BaMg8Hg16Cd7S32 [I-42m] | HSEsol | calculated band gap in the presence of spin-orbit coupling: 1.67 eV | volumetric mass density: 5.65 g/cm3 | ΔE vs. competing phases: 38 meV atom⁻¹
Al2Ti5N3 [R-3m], no spin | DFT-r2SCAN | volumetric mass density: 4.51 g/cm3 | energy of cohesion: 5.92 eV/atom | total density of states (TDOS) at E_F: 0.53 per eV per atom
tetragonal PbMg7Hg4Zn4S16 [I-4, #82], spin polarization neglected | r2SCANh | volumetric mass density: 4.38 g/cm3
full-Heusler Ni2NbSn | DFT (LDA) | volumetric mass density: 9.80 g/cm3 | ΔE vs. competing phases: 79 meV atom⁻¹ | total density of states (TDOS) at E_F: 0.57 per eV per atom; vs experimental value: density = 9.34 g/cm³ (AlCu2Mn type, powder, X-ray density)
hexagonal MgNbN2 [P63/mmc, #194], (10-10) surface | DFT-r2SCAN | vacuum work function: 3.6 eV
Pt4SeS3 [P-4m2] | the study of doping limits (r2SCAN, against HSE06's band edges) | E_C − E_F at the n-type doping limit: -0.097 eV | p-type Fermi-level pinning energy above the valence-band maximum: -0.59 eV
tetragonal SrHfO3 | PBE0 | E_g (PBE0): 6.49 eV; vs experimental value: SrHfO3 (cubic perovskite, Pm-3m): band gap = 6.1 eV
orthorhombic In11VMo12O48 [Cmmm, #65] | DFT-HSE06 (remark: the magnetic order is undecided) | largest local moment: 1.56 μ_B | magnetization: 0.19 T